NaLiIn₂Te₄ in I-4; PBEsol; total (electronic + ionic) dielectric constant 10
NbW in Fd-3m, -3% uniaxial strain along [001], other dimensions held; PET-OMat-S (machine-learned potential); strain energy E_s 17.35 meV atom⁻¹; applied uniaxial stress (σ > 0 for tension) -11.30 GPa
GaMoO₄F in P4/nmm, at 4 GPa; SevenNet-0 (machine-learned potential) (remark: without LO-TO splitting); highest optical phonon frequency at Γ 960 cm⁻¹
Na₂GeMoN₄ in I-4, +0.8% uniaxial strain along [001]; r²SCAN; total (electronic + ionic) dielectric constant 12
AlB₄N₅ in R3m; r2SCAN+rVV10; conduction-band effective mass 0.48 m_0
Ag₂Sc₂S₃Se in C2; r²SCAN; shortest center-to-vertex distance in the Se coordination polyhedron 2.566 Å; longest center-to-vertex distance in the Se coordination polyhedron 2.688 Å
GaPOSeS2 in P1; LDA; formation energy referenced to the P1 phases of GaPOS₃ and GaPOSe₃ 0.392 meV atom⁻¹
NiIn2 in Fm-3m; vdW-DF-cx (remark: doubtful); electronic density of states near the Fermi level (within about 0.4 eV) 0.426 states/eV per atom
NaCl in P6₃/mmc; PBEsol; mean electronic dielectric constant ε_∞ 2.228; long-wavelength refractive index n_∞ averaged over polarisation directions 1.493; Δn (n_e − n_o) 0.033 [measured: NaCl (cubic, Fm-3m): electronic permittivity = 2.25; NaCl (halite): refractive index = 1.544 (visible)]
RbKAuAs in P21/m, -2.25% biaxial strain in the (010) plane; DSH; computed energy band gap 2.0 eV
BaMgIn₃ in I4mm; HSE06; mean atomic volume 30 Å3/atom
Lu₂ZrInO in P4/mmm; mBEEF; E_f -1.3 eV atom⁻¹